{"compound": "dissociation of [Sc(C6H4O2)(H2O)4]⁺ into [Sc(C6H4O2)(OH)(H2O)3] and H⁺ in aqueous solution", "system": "ligand, in any protonation state: catecholate", "method": "PBE0-D3(BJ)/SMD//B3LYP-D4 with no outer waters and a literature proton hydration energy", "remark": "the same calculation in ωB97M-V/SMD missed its lab check; the method's mean absolute error on like measurements is 4.1 log units", "−log₁₀ Ka (T = 25 °C)": 7.0}
{"compound": "acid dissociation [ScCl(H2O)5]²⁺ ⇌ [ScCl(OH)(H2O)4]⁺ + H⁺ in water", "method": "DLPNO-CCSD(T)/CBS//B3LYP-D4 plus ωB97M-V/SMD solvation with no outer waters and a literature proton hydration energy", "remark": "the same calculation in ωB97M-V/SMD missed its lab check; the method's mean absolute error on like measurements is 4.4 log units", "−log₁₀ Ka (T = 25 °C)": 1.4}
{"compound": "ionization equilibrium [Au(C3H3O4)(OH)]⁻ ⇌ H⁺ + [Au(C3H2O4)(OH)]²⁻ in water", "system": "ligand, in any protonation state: malonate", "method": "ωB97M-V/SMD//B3LYP-D4 with 12 explicit outer waters plus a DLPNO-CCSD(T) correction found without them", "remark": "the same calculation in ωB97M-V/SMD missed its lab check; the method's mean absolute error on like measurements is 1.9 log units", "−log₁₀ Ka (T = 25 °C)": 3.2}
{"compound": "dissociation of aqueous [Sn(C6H4O2)(OH)2(H2O)2] into H⁺ and [Sn(C6H4O2)(OH)3(H2O)]⁻", "system": "ligand, in any protonation state: catecholate", "method": "ωB97M-V/C-PCM//B3LYP-D4 with no outer waters and a literature proton hydration energy", "remark": "the same calculation in ωB97M-V/SMD missed its lab check", "−log₁₀ Ka (T = 25 °C)": 0.3}
{"compound": "the aqueous equilibrium [Mg(C2HO4)(H2O)4]⁺ ⇌ [Mg(C2O4)(H2O)4] + H⁺", "system": "ligand, in any protonation state: oxalate", "method": "ωB97M-V/C-PCM//B3LYP-D4 with no outer waters and a literature proton hydration energy", "remark": "the same calculation in ωB97M-V/SMD missed its lab check", "−log₁₀ Ka (T = 25 °C)": 0.4}
{"compound": "dissociation of aqueous [Hf(C2H4NO2)2(OH)2(H2O)] into H⁺ and [Hf(C2H4NO2)2(OH)3]⁻", "system": "ligand, in any protonation state: glycinate", "method": "DLPNO-CCSD(T)/CBS//B3LYP-D4 plus ωB97M-V/SMD solvation with no outer waters and a literature proton hydration energy", "remark": "the same calculation in ωB97M-V/SMD missed its lab check; the method's mean absolute error on like measurements is 4.4 log units", "−log₁₀ Ka (T = 25 °C)": 6.7}
{"compound": "ionization equilibrium [Y(C2O4)(H2O)7]⁺ ⇌ H⁺ + [Y(C2O4)(OH)(H2O)5] + H2O in aqueous media", "system": "ligand, in any protonation state: oxalate", "method": "PBE0-D3(BJ)/SMD//B3LYP-D4 with 12 explicit outer waters", "remark": "the same calculation in ωB97M-V/SMD missed its lab check; the method's mean absolute error on like measurements is 2.2 log units", "−log₁₀ Ka (T = 25 °C)": 3.6}
{"compound": "aqueous-phase deprotonation step [Zr(C3H2O4)2(H2O)4] → [Zr(C3H2O4)2(OH)(H2O)2]⁻ + H2O + H⁺", "system": "ligand, in any protonation state: malonate", "method": "r2SCAN-D4/SMD//B3LYP-D4 with 12 explicit outer waters", "remark": "the same calculation in ωB97M-V/SMD missed its lab check; the method's mean absolute error on like measurements is 2.6 log units", "−log₁₀ Ka (T = 25 °C)": 0.8}
{"compound": "aqueous [As(C2O4)(OH)4]⁻ ⇌ [AsO2(C2O4)(OH)]²⁻ + H2O + H⁺", "system": "ligand, in any protonation state: oxalate", "method": "r2SCAN-D4/SMD//B3LYP-D4 with no outer waters and a literature proton hydration energy", "remark": "the same calculation in ωB97M-V/SMD missed its lab check; the method's mean absolute error on like measurements is 4.0 log units", "−log₁₀ Ka (T = 25 °C)": 11.9}
{"compound": "the aqueous equilibrium [Sn(C2O4)(OH)2(H2O)2] ⇌ [Sn(C2O4)(OH)3(H2O)]⁻ + H⁺", "system": "ligand, in any protonation state: oxalate", "method": "ωB97M-V/SMD//B3LYP-D4 with 12 explicit outer waters plus a DLPNO-CCSD(T) correction found without them", "remark": "the same calculation in ωB97M-V/SMD missed its lab check; the method's mean absolute error on like measurements is 1.9 log units", "−log₁₀ Ka (T = 25 °C)": 1.5}
{"compound": "the aqueous equilibrium [Ru(CH3N5)2(OH)2(H2O)2]⁺ ⇌ [Ru(CH2N5)(CH3N5)(OH)2(H2O)2] + H⁺", "system": "ligand, in any protonation state: 5-aminotetrazolate", "method": "PBE0-D3(BJ)/SMD//B3LYP-D4 with no outer waters and a literature proton hydration energy", "remark": "the same calculation in ωB97M-V/SMD missed its lab check; the method's mean absolute error on like measurements is 4.1 log units", "−log₁₀ Ka (T = 25 °C)": 6.9}
{"compound": "reaction [Hg(NH2OH)(H2O)5]²⁺ ⇌ [Hg(NH2OH)(OH)(H2O)2]⁺ + 2 H2O + H⁺ in aqueous solution", "system": "ligand, in any protonation state: hydroxylamine", "method": "ωB97M-V/C-PCM//B3LYP-D4 with no outer waters and a literature proton hydration energy", "remark": "the same calculation in ωB97M-V/SMD missed its lab check", "−log₁₀ Ka (T = 25 °C)": -3.1}